DFT results

formula  space group  theory  plasma frequency [eV]  rms Fermi velocity [×10⁵ m/s]  resistivity times mean free path [×10⁻¹⁶ Ω m²]  lowest plasma frequency [eV]  highest plasma frequency [eV]  resistivity times mean free path along best axis [×10⁻¹⁶ Ω m²]
Y8SiTe4Se3  R-3m, No. 166  r2SCAN+rVV10  3.13  5.20  27.7  2.40  3.44  23.3
W2Ni3Si  Amm2, No. 38  DFT (r2SCAN)  2.51  2.09  17.7  2.09  2.84  13.5